ZnMgSi (F-43m)
functional: AM05
lowest zone-center optical phonon frequency (negative if imaginary): 246.5 cm⁻¹

NiSi2P3 (Imm2), +3% uniaxial strain along [100]
functional: MACE-MPA-0 (machine-learned potential)
lowest zone-center optical phonon frequency (negative if imaginary): 97.92 cm⁻¹

SeO2 (P42/mbc), +1.5% shear strain between [110] and [001]
functional: HSE06+D3(BJ)
lowest zone-center optical phonon frequency (negative if imaginary): 45.65 cm⁻¹

YScInN3 (P3m1)
functional: PET-MAD-S 1.6 (machine-learned potential)
lowest zone-center optical phonon frequency (negative if imaginary): 112.1 cm⁻¹
average κ_L at room temperature: 9.391 W/(m·K)
κ_L (⊥ c, 300 K): 9.757 W/(m·K)
c-axis phonon thermal conductivity κ_ph at room temperature: 8.659 W/(m·K)
directionally averaged lattice thermal conductivity at room temperature without isotope scattering: 9.396 W/(m·K)